formula & space group & theory & lattice constant a [Å] & lattice parameter c [Å] & experiment \\
\hline
tetragonal ErPO$_{4}$ & I4$_{1}$/amd, no. 141 & rVV10 & 6.892 & 6.067 & a = 6.863, c = 6.007 Å (zircon) \\